Calculated properties

With r2SCAN on r2SCAN+rVV10 geometries, we obtain for a Cl atom (in Cl3Hf; bonded to Hf, and to Si of the surface; one of 3 alike) of the adsorbed product of the step HfCl4 → HfCl3* + Cl* on bare β-Si3N4(0001) (coverage 0.67 per nm²) (remark: the surface is metastable, as it has a lower form; the product may have lower forms) a Bader effective charge of chlorine in the ground state of -0.73 e, a final-state Bader charge of Cl, including the core-hole charge of -0.01 e, a ΔN$_{Bader}$ of the adsorbate (core-hole state minus ground state, overestimates charge transfer) of 0.29 and a range of initial-state Cl 2p3/2 core-level shifts among like atoms (max − min) of 0.15 eV.

With r2SCAN+rVV10//rev-vdW-DF2, we obtain for Al(acac) adsorbed on Ru(10-11) (acac: acetylacetonate) (remark: the same calculation in rev-vdW-DF2 missed its lab check) a formation energy (reference phases: Al(s), CH$_{4}$(g), H$_{2}$O(g), H$_{2}$(g)) of 1.66 eV.

Calculations on interstitial B in ZrSi2 in Cmcm with PBEsol (remark: not checked against measurements) yield a relative formation energy of B (most stable site = 0) under extreme Zr-rich conditions, at which a native defect forms at no energy cost of 3.04 eV, a relative formation energy of B (most stable site = 0) under extreme Si-rich conditions, at which a native defect forms at no energy cost of 1.21 eV and a formation energy relative to the most stable B site, at the midpoint of the chemical potential range of 2.13 eV.

Calculations on the reaction Si-N + H2 → Si-H + H-N of one molecule with one Si-N bond in amorphous Si$_{52}$N$_{56}$H$_{16}$ (a model of Si-rich SiN:H at 13 at.% H concentration) (at one 1.79 Å bond picked for a low transition state, with the attacked Si bonded to 2 N and 2 Si, and the leaving N to 3 Si at angles of 112° and 115° to the bond, in the product) with r2SCAN+rVV10 (remark: the glass is a bond-switching model; the attacked bond doesn't fully break) yield a net Bader charge of the silicon atom under attack of 1.82 e, a Bader charge of the leaving nitrogen of -2.00 e, a net atomic charge of the molecule's attacking H from Bader analysis of -0.63 e and an AIM charge on the hydrogen atom being transferred of 0.44 e.